{"formula": "BaLa2Si2S2", "sg": "R-3m", "case": "(10-17) surface", "xc": "r2SCAN", "work function Φ [eV]": 2.51}
{"formula": "Nb3VO8", "sg": "P-4m2", "case": "(100) surface", "xc": "r2SCAN", "surface formation energy [J m⁻²]": 1.03}
{"formula": "ZrAu3", "sg": "Pmmn", "xc": "r2SCAN+rVV10", "ρ [g/cm3]": 15.73, "energy relative to the most stable decomposition products [meV/atom]": -20, "E_coh [eV/atom]": 4.91, "Fermi-level density of states [per eV per atom]": 0.485}
{"formula": "Cu3Au3Ta2Te8", "sg": "R3m", "case": "temperature: 900, bands: hse06, doping: 19", "xc": "Boltzmann transport at a constant relaxation time (r2SCAN's bands fitted to HSE06's, with spin-orbit coupling)", "Seebeck coefficient at 900 K and a hole concentration of 10¹⁹ cm⁻³ in the constant relaxation time approximation [μV K⁻¹]": 416, "hole conductivity effective mass at 900 K and a carrier concentration of 10¹⁹ cm⁻³ [mₑ]": 0.63, "Nv*K* for 10¹⁹ holes/cm³ at T = 900 K": 1.6, "(S²σ)_max for hole doping (CRTA, τ = 10 fs, T = 900 K) [μW/(cm K²)]": 27.5, "best-axis power factor S²σ at optimal hole doping at 900 K for a relaxation time of 10 fs [μW/(cm K²)]": 30.4, "p-type power factor anisotropy at 900 K (best-axis peak over worst-axis value at the same doping)": 1.4}
{"formula": "InAlO3", "sg": "Pna2_1", "case": "(021) surface", "xc": "r2SCAN", "remark": "may be polar", "surface formation energy [J m⁻²]": 1.52}
{"formula": "vanadium monoxide", "sg": "P6_3/mmc", "xc": "HSE06", "total magnetic moment per atom [μB/atom]": 0.00}
{"formula": "CdSn2TeO8", "sg": "C2/m", "xc": "r2SCAN", "average volume per atom [Å3/atom]": 12.4}
{"formula": "ZnIn2SiN4", "sg": "Pc", "xc": "r2SCAN", "total magnetic moment per atom [μB/atom]": 0.00}
{"formula": "copper disulfide", "sg": "R3m", "xc": "G0W0@r2SCAN", "excited-electron lifetime at 2 eV from one-shot GW [fs]": 4.2, "electron λ_inel (2 eV, G₀W₀) [nm]": 2.5, "electron λ_inel (5 eV, G₀W₀) [nm]": 1.9, "inelastic lifetime τ of 2 eV holes in the G0W0 approximation [fs]": 2.7, "hot-hole inelastic mean free path λh at 2 eV from one-shot GW [nm]": 0.7}
{"formula": "TiTaO4", "sg": "Pc", "xc": "r2SCAN+U", "G-modulus [GPa]": 102, "modulus of elasticity in tension [GPa]": 264}
{"formula": "ZnAl4P4S", "sg": "P3m1", "case": "temperature: 300, grain: 20", "xc": "r2SCAN", "lattice contribution to the thermal conductivity at 300 K, maximized over direction (Boltzmann equation, r2SCAN functional) [W/(m·K)]": 33.65, "isotopically pure average lattice thermal conductivity at 300 K (r2SCAN, BTE) [W/(m·K)]": 27.93, "τ_4ph⁻¹/τ_tot⁻¹ for heat-carrying modes (r2SCAN-BTE, T = 300 K) [%]": 9.9, "cutoff MFP giving half of the total lattice thermal conductivity at 300 K by the BTE with the r2SCAN meta-GGA [nm]": 93.1, "κL along a at 300 K (BTE, r2SCAN) [W/(m·K)]": 33.65, "κL along b at 300 K (r2SCAN, phonon BTE) [W/(m·K)]": 33.65}
{"formula": "CdZn3BiSb7", "sg": "P2_1", "xc": "HSE06", "calculated minimum direct energy gap [eV]": 1.04}
{"formula": "CoBO3", "sg": "R-3c", "xc": "HSE06", "average volume per atom [Å3/atom]": 7.7}
{"formula": "LaCd2", "sg": "P6/mmm", "xc": "r2SCAN", "remark": "the magnetic order is undecided", "total magnetic moment per atom [μB/atom]": 0.00}
{"formula": "YSiBr5", "sg": "P21/m", "xc": "r2SCAN", "calculated Kane energy at the minimum direct band gap [eV]": 1.55}
{"formula": "Sc5GeTe4", "sg": "I4/m", "case": "(110) surface", "xc": "r2SCAN", "surface formation energy [J m⁻²]": 0.54}
{"formula": "RuIrSi", "sg": "Pnma", "xc": "HSE06", "average volume per atom [Å3/atom]": 13.0}
{"formula": "KNaSb2Se4", "sg": "P1", "xc": "at 0 K, r2SCAN+rVV10", "maximum rij^S [pm/V]": 29.64, "max. n³r^S [pm/V]": 678.3, "maximum clamped electro-optic figure of merit n³r/ε (ε along the field) [pm/V]": 51.16}
{"formula": "α-NbO2", "sg": "I41/a", "xc": "r2SCAN", "G-modulus [GPa]": 91, "modulus of elasticity in tension [GPa]": 242, "expt.": "shear modulus = 97.7 GPa (tetragonal, 298 K, Hill average from single-crystal constants, ultrasonic pulse)"}
{"formula": "NiMnPt2O6", "sg": "Cmmm", "xc": "r2SCAN+U", "maximum local magnetic moment [μB]": 4.23, "saturation magnetisation μ_0M_s [T]": 0.00, "ferromagnetic stabilization energy relative to the lowest competing magnetic order [meV per magnetic atom]": -3}
{"formula": "In3S4", "sg": "Fd-3m", "case": "spin-orbit: if heavy", "xc": "anisotropic Eliashberg theory in r2SCAN", "anisotropic Eliashberg Tc with the r2SCAN functional (incl. SOC correction, if any) [K]": 13.0}
{"formula": "CdCN2", "sg": "P63/mmc", "xc": "HSE06", "calculated band gap Eg [eV]": 3.47}
{"formula": "Li2CaSi4S4", "sg": "P-3m1", "case": "(0001) surface", "xc": "r2SCAN+rVV10", "ionization potential [eV]": 3.59}
{"formula": "Pb2SeS", "sg": "R-3m", "xc": "HSE06", "total magnetic moment per atom [μB/atom]": 0.00}